First-principles data

Ta5GaSi2 in I4/mcm by r2SCAN -> mean interband ε2 from 800 to 2500 nm 42
GaRh$_{2}$La in R$\bar{3}$m by r2SCAN -> mean interband ε2 from 800 to 2500 nm 37
IrVHf in Imma by r2SCAN -> mean interband ε2 from 800 to 2500 nm 40
Ca2MgSi2 in P4/mbm by r2SCAN -> mean interband ε2 from 800 to 2500 nm 13